Task: estimate the r2SCAN+rVV10 result for GeTeO5 (P21/c).
Answer: ρ 6.46 g/cm^3, energy above the lowest-energy combination of other phases 105 meV per atom and atomisation energy per atom 4.26 eV per atom

Q: What does r2SCAN meta-GGA give for CuCo2Te (P-3m1)?
A: The ρ is 7.57 g/cm^3, the energy above the lowest-energy combination of other phases is 163 meV per atom, the atomisation energy per atom is 3.82 eV per atom and the DOS at the Fermi level is 0.59 per eV per atom.

Task: estimate the r2SCAN meta-GGA result for VReSi4 (Cmmm).
Answer: ρ 7.64 g/cm^3, energy above the lowest-energy combination of other phases -11 meV per atom, atomisation energy per atom 5.58 eV per atom and DOS at the Fermi level 0.10 per eV per atom

Q: What does r2SCAN meta-GGA give for Pd3Cs2Se4 (Fmmm)?
A: The ρ is 5.62 g/cm^3, the energy above the lowest-energy combination of other phases is -84 meV per atom and the atomisation energy per atom is 3.51 eV per atom.